Simulation summary

Q: What does revTPSS give for LaRu4Sb12 (space group Im-3, No. 204)?
A: The enthalpy of formation is -0.4 eV/atom.

Task: estimate the r2SCAN result for CsRbBiF6 (space group P-31c, No. 163).
Answer: enthalpy of formation -2.6 eV/atom

Task: estimate the r2SCAN result for FeAl2Si2 (space group C2/m, No. 12).
Answer: enthalpy of formation -0.1 eV/atom

Q: What does r²SCAN0 give for B1 niobium monocarbide?
A: The enthalpy of formation is -0.7 eV/atom.
As measured, it has a formation enthalpy of -33.6 kcal/mol (NaCl type, 298 K).

Task: estimate the r2SCAN result for Sm9Sb5O5 (space group P4/n).
Answer: enthalpy of formation -2.4 eV/atom

Task: estimate the r2SCAN result for La4IrAg2 (space group C2/m, No. 12).
Answer: enthalpy of formation -0.4 eV/atom

Q: What does r2SCAN give for PuNF (space group P4/nmm, No. 129)?
A: The enthalpy of formation is -2.7 eV/atom.

Q: What does r2SCAN give for K2PaPuO6 (space group P4/mmm)?
A: The enthalpy of formation is -3.1 eV/atom.

Task: estimate the r²SCAN+rVV10 result for Ca5P3 (space group Pnma, No. 62).
Answer: enthalpy of formation -1.3 eV/atom

Q: What does r²SCANh give for β-Ti3Au?
A: The enthalpy of formation is -0.4 eV/atom.

Task: estimate the r²SCAN+rVV10 result for Ba3O2Cl (space group C2/m).
Answer: enthalpy of formation -2.6 eV/atom

Task: estimate the r²SCAN+rVV10 result for Ba4AuAsI2 (space group P2/m).
Answer: enthalpy of formation -1.4 eV/atom